First-principles data

C2H5* → C2H4* + H* on Ir(100) by r2SCAN+rVV10//rev-vdW-DF2 (remark: the same calculation in rev-vdW-DF2 missed its lab check) -> forward barrier Ea,fwd, referenced to the adsorbed reactant 0.21 eV